{"compound": "a-SiO2 functionalized with OH at 4.1 groups/nm²", "system": "C atom (in C12H34N4Zr; bonded to 2 H, N and C; one of 4 alike) of reacted Zr(NEtMe)4 (turned into C12H34N4Zr (with H2 from the slab, on O)), surface coverage 0.69 nm⁻²", "method": "r2SCAN ΔSCF on r2SCAN+rVV10 geometries", "remark": "its lab check passed, but had no case like this; one small patch, and a learned potential made the glass; the surface is metastable, as it has a lower form; other products may be lower", "core-level C 1s binding energy (from the vacuum level of the adsorbate-free surface, calibrated to one measured line) [eV]": 291.47}